Calculated properties

(0001)-cut slab of B4 (wurtzite, P63mc) AlN with 6 cationic layers and vacuum on both sides, 2×2 cell, with 1 × (Cl⁻ added on the positive face and H⁺ added on the negative face) per 33 Å² cell, faces named by its polarization as cut by r2SCAN+rVV10 (remark: not checked against measurements; the film left that phase as it relaxed, and what it became depends on the search) => mean cation–N bond length for 3-coordinate N on the negatively polarized surface 1.80 angstrom, average Bader charge of 3-fold cation-coordinated nitrogen at the negatively polarized surface -2.36 e, mean cation–N bond length for 4-coordinate N on the negatively polarized surface 1.89 angstrom, average Bader charge of 4-fold cation-coordinated nitrogen at the negatively polarized surface -2.42 e, mean bond length ⟨d⟩ between NH and its 3 cation neighbours on the face with negative bound charge 1.89 angstrom, average net Bader charge of 3-fold cation-coordinated NH at the negative polar surface -1.63 e